First-principles data

Formula, Symmetry, System, Theory, Remark, Electron affinity (EA) [eV], expt.
Mg2Cd2Se3Te (11-20), P3m1, thickness t = 8.8 Å, PBE, -, 3.98, -
SnGe2, C2/m, "(001) surface, 5.4 Å film, hydrogen-capped", PBEsol, -, 3.77, -
Ge2STe (0 1 0), Cm, thickness t = 4.0 Å, PBEsol, -, 4.02, -
galena (PbS), Fm-3m, "(1 1 0) facet, thickness t = 8.5 Å", HSE06, -, 3.05, PbS (Fm-3m): electron affinity 4.6 eV (300 K)
SnBi2Se2Te2, R3m, "two-dimensional (2D) nanosheet, 1-layer-thick film", rev-vdW-DF2, doubtful, 4.44, -
Pb2Be2MgS5, C2/m, "(100) surface, 6.4 Å film", PBE, -, 4.59, -
SnGe2SeTe2 (11-20), P3m1, thickness t = 8.4 Å, PBEsol, -, 4.11, -
orthorhombic Cu2GeSe3 (1 0 0), -, thickness t = 10.1 Å, r2SCAN, -, 5.08, -
CsGaSe3 (0 1 0), P2_1/c, thickness t = 19.2 Å, LDA, -, 2.84, -
herzenbergite (SnS), -, "two-dimensional (2D) nanosheet, number of layers: 5", rev-vdW-DF2, -, 3.71, "SnS (Pnma): electron affinity 3.65 eV (single crystal, 300 K, XPS and IPES)"
3R-WS2, -, "two-dimensional (2D) nanosheet, number of layers: 2", PBE, doubtful, 3.83, -
Ca3SnH2 (1 1 0), Cmcm, thickness t = 13.8 Å, PBEsol, -, 2.74, -
Be3Zn3S4Se2 (0 1 0), Cm, thickness t = 16.8 Å, PBEsol, -, 3.31, -
Hg2SSe, Pmc21, "(110) surface, 11.0 Å film", LDA, -, 5.21, -
AlSc4N5 (1 0 0), I4/m, thickness t = 13.9 Å, HSE06, -, 2.68, -
ScInN2 (1 1 0), P4/mmm, thickness t = 9.1 Å, r2SCAN, -, 3.45, -
TiSnS4, -, "(110)-oriented film, thickness ≈ 8 Å, indices referred to the ordered cell", PBE, -, 5.46, -
Hg2PBr (11-20), R3m, thickness t = 4.3 Å, PBE, -, 3.87, -
zinc-blende GaP (1 1 0), F-43m, thickness t = 7.8 Å, HSE06@PBE, -, 3.86, "electron affinity 3.45 eV (single crystal, (110) face, cleaved surface, approximate preliminary value, photoemission)"
InGaTe5, I-4, "(100) surface, 4.0 Å film", LDA, doubtful: the cell's symmetry or starting geometry may have kept it from a lower structure, 5.04, -
Ga3Al3As2PSb3 (10-10), P31m, thickness t = 6.3 Å, PBEsol+D3, -, 4.69, -
HfO2, -, "(100) film, about 9 Å thick, with Zr for the outermost Hf", LDA, -, 2.61, -
SrO, -, "(001) film, about 13 Å thick", HSE03, -, 1.13, -
MgZnO2 (11-20), P3m1, thickness t = 9.9 Å, PBE, -, 3.68, -
ScHO2, Cmc2_1, "two-dimensional (2D) nanosheet, number of layers: 2", vdW-DF-cx, -, 1.15, -
CsLuS2 (11-20), P6_3/mmc, thickness t = 9.9 Å, PBEsol, -, 1.88, -
scheelite-type AgReO4 (0 0 1), -, thickness t = 5.8 Å, PBEsol, -, 5.26, -
CrOCl, -, "neutral chlorine monovacancy (VCl) in a sheet, 24-atom host supercell", LDA, doubtful, 5.08, -
ScCoTe (1 1 0), F-43m, thickness t = 10.7 Å, PBE, -, 3.39, -
Te5Se, C2, "(100) surface, 11.8 Å film", HSE06, -, 4.36, -
AsSbSTe2, R3m, "two-dimensional (2D) nanosheet, 1-layer-thick film", PBE0@PBE, -, 3.59, -
α-cristobalite SiO2, P41212, "(001) surface, 12.4 Å film", PW91, -, 3.82, SiO2 (phase not stated): electron affinity 0.9 eV